DFT results

Y2WCrSi2C (space group Cm) | r2SCAN | mean Cr spin magnetic moment including the spin polarization it induces 0.67 Bohr magnetons
BBaCuGdO5 (space group P4bm) | r2SCAN+U | mean Gd spin magnetic moment including the spin polarization it induces 7 Bohr magnetons | mean Cu spin magnetic moment including the spin polarization it induces 0.70 Bohr magnetons
MnGa2Br6Cl2 (space group C2/m) | r2SCAN+U+rVV10 | mean Mn spin magnetic moment including the spin polarization it induces 5 Bohr magnetons
K2RhCl2F4 (space group I4/mmm) | r2SCAN | mean Rh spin magnetic moment including the spin polarization it induces 1 Bohr magnetons
HgI6Ti2 (space group C2/m) | r2SCAN+U+rVV10 | mean Ti spin magnetic moment including the spin polarization it induces 1 Bohr magnetons
bismuth cobaltate (BiCoO3) (space group Pnma) | r2SCAN | mean Co spin magnetic moment including the spin polarization it induces 3.67 Bohr magnetons
SrGaWO5 (space group C2/c) | r2SCAN+U | mean W spin magnetic moment including the spin polarization it induces 1 Bohr magnetons
SmCoGa2 (space group Cmmm) | r2SCAN | mean Co spin magnetic moment including the spin polarization it induces 1.07 Bohr magnetons
CrGeO4 (space group Cmmm) | r2SCAN | mean Cr spin magnetic moment including the spin polarization it induces 2 Bohr magnetons
AgBr2F4Ir (space group P-1) | r2SCAN | mean Ir spin magnetic moment including the spin polarization it induces 1.55 Bohr magnetons
BaCr2P2 (space group I4/mmm) | r2SCAN (remark: With all its spins parallel, the crystal lies 129 meV per spin above this order in r2SCAN, which is far more than in the model. So its spins don't follow the model, and none of these values can be relied on) | mean Cr spin magnetic moment including the spin polarization it induces 2.99 Bohr magnetons
F6NaPt (space group R-3) | r2SCAN | mean Pt spin magnetic moment including the spin polarization it induces 0.99 Bohr magnetons
TbNi(SO4)(OH)3 (space group Pnma) | r2SCAN+U | mean Ni spin magnetic moment including the spin polarization it induces 2 Bohr magnetons
CrF2SeSn (space group P4/mmm) | r2SCAN | mean Cr spin magnetic moment including the spin polarization it induces 4 Bohr magnetons
NbV2Sn (space group P4/mmm) | r2SCAN (remark: With all its spins parallel, the crystal lies 58 meV per spin above this order in r2SCAN, which is far more than in the model. So its spins don't follow the model, and none of these values can be relied on) | mean V spin magnetic moment including the spin polarization it induces 1.28 Bohr magnetons
Mg2CrTa2O8 (space group P-1) | r2SCAN | mean Cr spin magnetic moment including the spin polarization it induces 3.97 Bohr magnetons